Calculated properties

Within HSE06, Fr₂Na₃I₅ (010) (No. 12) (9.9 Å slab) is found to have a computed energy band gap of 3.86 eV.
Within HSE06, SrTa4O11 (P6322) is found to have a computed widest gap in the density of states around EF of 5.067 eV and a computed HOMO-LUMO gap of 5.067 eV.
The Va_Ti× defect in TiNb₃C₂N₂ (No. 160) (32-atom cell, chemical potentials of the pure elements) was studied in LDA (remark: doubtful: it includes the strain energy of another functional's geometry), where its ΔEf equals 5.55 eV.
LuAg2O4 (I41/a) was studied in TM, where its density of states within about 0.4 eV of the Fermi energy equals 0.523 states/eV per atom.
Sb substituting for Se in CsHSe (R3m) (1 in 16) was studied in MACE-MPA-0+D3(BJ) (machine-learned potential), where its substitutional energy equals 2.25 eV.
Within r2SCAN, the Hf_Nb× defect (site 2 of 2) in HfNb₂V₃N₆ (No. 156) (48 atoms/cell) is found to have a density of states within about 0.4 eV of the Fermi energy of 0.364 states/eV per atom.
MgVRuCo (No. 216) was studied in WC, where its density of states within about 0.4 eV of the Fermi energy equals 0.509 states/eV per atom.
The Va_O× defect (site 8 of 8) in Mg₃Ga₂GeO₈ (No. 8) (28 atoms/cell) was studied in DSH, where its computed HOMO-LUMO gap equals 2.454 eV.
Pd₂SeS₃ (No. 4) was studied in HSE06 (remark: doubtful: it relaxed to a cell whose proportions differ from the given one's by over 8%), where its atomic volume equals 22.9 A^3/atom.
Pd6Pt2ZnCd3 (I4mm) was studied in r2SCAN, where its B0 equals 160 GPa.
Within PBEsol, the Lu_Y defect in LaYOs₄ (No. 216) (on 1 of 4 sublattice sites) is found to have a substitutional energy of -0.01 eV.
A (100)-cut slab of BaPd₂Sb₂ (thickness of about 7 Å, with substitution of the outermost Pd by Ni) was studied in HSEsol (remark: doubtful), where its work function Φ equals 3.74 eV.
Within r2SCAN, the Va_N× defect (next to 2 Ga and 2 Zn) in ZnGa₂SnN₄ (No. 25) (32 atoms/cell) is found to have an average outward breathing displacement of the defect's nearest neighbours of 0.031 Å and a largest displacement magnitude among host-lattice atoms of 0.166 Å.
Within HSE06, the Pb_Ta defect (site 1 of 3) in TiTaC₂ (No. 99) (on 1 of 12 sublattice sites) is found to have a density of states within about 0.4 eV of the Fermi energy of 0.221 states/eV per atom.
Within B1WC, the Sb_Zn defect (site 3 of 3) in Mg₂HgZn₃S₆ (No. 8) (on 1 of 9 sublattice sites) (remark: doubtful) is found to have a computed widest gap in the density of states around EF of 0.958 eV.
A neutral Ni vacancy in W3Ni2N (P4132) (24-atom cell, from the pure elements) was studied in HSE06 (remark: doubtful: it includes the strain energy of another functional's geometry), where its ΔEf equals 2.67 eV.